Simulation summary

crystal, case, functional, remark, Morse estimate of the anharmonic vibrational wave number [cm-1]
alpha-cristobalite SiO2 (101) surface carrying 4.9 × 10¹⁴ single silanols/cm², "band of the O-H stretch of weakly hydrogen-bonded OH bonded to Si (the lower in wavenumber of 2 such; 2 modes per cell) at the reacting site before the step O-H* + SiMe3(NMe2) → O-SiMe3* + HNMe2, 1.6 nm² cell", r²SCAN+rVV10, such values missed their lab check in r2SCAN+rVV10; rough for a hydrogen-bonded group, 3499